First-principles data

We ran r2SCAN+rVV10 on Al7 Nb3 Ni2 (Fmmm, orthorhombic) and found that its DOS near EF (about ±0.4 eV) is 0.874 states/eV per atom.
When Mn2FeNi9 (P4/mmm) is calculated with PBE, the DOS near EF (about ±0.4 eV) is 0.863 states/eV per atom, the degree of spin polarisation around EF is -20.98 % and the maximum atom-resolved spin moment is 3.267 μ_B.
We ran r²SCAN on P2 Sn1 Zn1 (I-42d, tetragonal) (using the ZnGeP2 cell parameters) and found that its mean NN distance is 2.308 Å and its avg. NN distance at the Sn site (4 neighbors) is 2.431 Å.
We ran r²SCAN on ordered KCl0.5Br0.5 (R-3m, rhombohedral) (+1% (0001) biaxial strain) and found that its E_strain is 0.377 meV atom⁻¹ and its mean in-plane stress σ∥ (positive = tensile) is 0.237 GPa.
We ran PBE on ordered Ga0.25Al0.75P0.25As0.75 (R3m, rhombohedral) (-2% (0001) biaxial strain) and found that its atomic volume is 22.2 Å^3/atom.
When Ga1 Lu1 O3 (P3m1, trigonal) (-3.6% (0001) biaxial strain) is calculated with PBEsol (remark: doubtful), the atomic volume is 11.9 Å^3/atom.
We ran PBE on Ge2 Si3 Sn1 (Imm2, orthorhombic) (-0.5% (001) biaxial strain) and found that its E_strain is 0.507 meV atom⁻¹ and its mean in-plane stress σ∥ (positive = tensile) is -0.635 GPa.
When Ba2ZrTiO6 (P4/mmm) is calculated with MACE-MPA-0 (machine-learned potential), the atomic volume is 14.2 Å^3/atom.